First-principles data

According to GGA-PBEsol, ZnAu2SiSe2Te2 in C2, no. 5 has a Hill-averaged shear modulus GH of 14.30 GPa, a modulus of elasticity (Hill average) of 38.32 GPa, a polycrystalline Poisson's ratio ν (Hill average) of 0.339, a longitudinal acoustic velocity (polycrystalline average) of 2.850 km s⁻¹ and an isotropic aggregate VS of 1.405 km s⁻¹.
According to PET-OMat-S (machine-learned potential), ordered Mg0.5Hg0.5S in Cm, no. 8 has a Hill-averaged shear modulus GH of 17.70 GPa, a modulus of elasticity (Hill average) of 47.69 GPa, a polycrystalline Poisson's ratio ν (Hill average) of 0.347, a longitudinal acoustic velocity (polycrystalline average) of 3.961 km s⁻¹, an isotropic aggregate VS of 1.917 km s⁻¹ and a Debye characteristic temperature from elastic data of 219.6 K.